Simulation summary

tetragonal Ca₂PdIn (space group #123); TPSS; formation energy -0.51 eV atom⁻¹
monoclinic Rb₃La₃S₃Te₂Se (space group #8); SevenNet-0 (machine-learned potential); formation energy -1.76 eV atom⁻¹
trigonal Ti₅VAl₂C₄ (space group #156); r²SCAN+SOC; formation energy -0.89 eV atom⁻¹
hexagonal NaBC (space group #194); vdW-DF3-opt1; formation energy -0.10 eV atom⁻¹
rhombohedral LaYPS (space group #160); optB88-vdW; formation energy -2.07 eV atom⁻¹
rhombohedral Ca₂CdSO₆ (space group #148); RPA@r²SCAN; formation energy -1.97 eV atom⁻¹
orthorhombic Ca₂ZnAl (space group #63); PET-OMAD-S (machine-learned potential); formation energy -0.24 eV atom⁻¹
rhombohedral Cd₃Hg₂Te₅ (space group #160); optB88-vdW (remark: doubtful: it includes the strain energy of another functional's geometry); formation energy -0.27 eV atom⁻¹
monoclinic MnVCo₆Si₄ (space group #12); DFT (PBEsol); formation energy -0.46 eV atom⁻¹
tetragonal Ta₂W₂Al (space group #139); PET-OMat-S (machine-learned potential); formation energy -0.06 eV atom⁻¹
tetragonal Mg₄ZnAl (space group #97); DFT-LDA; formation energy 0.00 eV atom⁻¹
rhombohedral WNbMo₃ (space group #160); HSE06 hybrid DFT; formation energy -0.08 eV atom⁻¹
Be2Ge2P3Sb (space group C2); PET-OMat-S (machine-learned potential); formation energy -0.17 eV atom⁻¹
tetragonal CaPdRuGe₂ (space group #119); DFT (PBEsol); formation energy -0.65 eV atom⁻¹
rhombohedral BaCuAs₂ (space group #166); r2SCAN meta-GGA; formation energy -0.44 eV atom⁻¹
Be2PbS3 (space group P-3m1); WC; formation energy -0.49 eV atom⁻¹
hexagonal Al₂LaZn₃ (space group #191); r²SCAN-L; formation energy -0.29 eV atom⁻¹
Mo2PdSi3 (space group Amm2); r2SCAN meta-GGA; formation energy -0.07 eV atom⁻¹
orthorhombic In₂Ge₂Ga₂Te₃Se₃ (space group #38); DFT (PBEsol); formation energy -0.24 eV atom⁻¹
tetragonal Sr₂IBr₃ (space group #115); HSE06 hybrid DFT (remark: doubtful: it includes the strain energy of another functional's geometry); formation energy -2.24 eV atom⁻¹
Zn2AsBr (space group I-42d); r²SCAN+D3(BJ); formation energy -0.55 eV atom⁻¹
tetragonal AgCu₂PSe₄ (space group #121); PET-MAD-S 1.6+D3(BJ) (machine-learned potential); formation energy -0.18 eV atom⁻¹
rhombohedral YCd₂BiO₆ (space group #146); HSE06 hybrid DFT; formation energy -1.65 eV atom⁻¹
monoclinic CsRbLi₂Mg₂O₄ (space group #8); DFT (PBEsol); formation energy -1.94 eV atom⁻¹